CuVO2 (space group R-3m) by r²SCAN+rVV10 → G-modulus 58 GPa, Young's modulus E 157 GPa
orthorhombic ClF$_{6}$Sc (space group Cmcm) by r2SCAN meta-GGA → G-modulus 17 GPa, Young's modulus E 41 GPa
triclinic CrN$_{9}$Ta$_{17}$ (space group P1) by r2SCAN meta-GGA → G-modulus 128 GPa, Young's modulus E 334 GPa
tetragonal CrNb$_{12}$O$_{10}$ (space group P4/mmm) by r2SCAN meta-GGA → G-modulus 120 GPa, Young's modulus E 308 GPa